According to PBEsol, Ti3Pt3Ge2Si (P3m1) has a long-wavelength refractive index (mean over directions) of 4.331.